DFT results

Formula, Case, Functional, Remark, Transition level above valence band of amorphous Si3N4 (+1/0) [eV], Transition level below conduction band of amorphous Si3N4 (+1/0) [eV], Transition level above valence band of amorphous SiO2 (+1/0) [eV], Transition level below conduction band of amorphous SiO2 (+1/0) [eV]
O vacancy near the interface of SiO2 on Si3N4 (model 2), "a-SiO₂ side, 3.2 Å from interface 1, site with 2 Si nearest neighbors", HSE06, one site in one model; one charge is only metastable; this method missed its lab check, -0.67, 5.11, 2.04, 5.43